First-principles data

Bi2InGaO6 in Pm / HSE06 / theoretical band gap: 3.37 eV
PbBi2O4Br2 in Ccce / HSE06 / theoretical band gap: 1.54 eV
NbHS₂ in P6₃/mmc / HSE06 / theoretical band gap: 2.39 eV
Ga₂Sr₃As₄ in C2/c / HSEsol / theoretical band gap: 1.31 eV
CsCl-type TlBr in Pm3̄m / r2SCAN+rVV10 / theoretical band gap: 2.18 eV [observed: band gap = 2.68 eV (cubic, 298 K)]
ThAl₂SrO₆ in I4/mmm / PBEsol / theoretical band gap: 4.35 eV
TaOF3 in I4/m / HSE06 / theoretical band gap: 5.80 eV
NH4SiBr3 in R3m / r2SCAN+D4 / theoretical band gap: 1.13 eV
CaCsSb in P4/nmm / r2SCANh / theoretical band gap: 2.54 eV
NiCuTe₂O₈ in P2₁/c / HSE06 / theoretical band gap: 2.66 eV
GaPdHfLi in F4̄3m / HSE06 / theoretical band gap: 1.08 eV
AgBaRbC₄ in I4mm / DD-RSH-CAM with spin-orbit coupling / theoretical band gap: 4.70 eV
Ga₂Pt₄K in I4/mcm / HSE06 / theoretical band gap: 0.00 eV
Sn₂InRbTe₆ in P1 / HSE06 / theoretical band gap: 1.65 eV
Zr₂ScLiSe₆ in P3̄1m, start: r²SCAN / GW (G0W0@r2SCAN) / theoretical band gap: 1.55 eV
ScAlS₄H₂ in P1 / HSE06 / theoretical band gap: 3.50 eV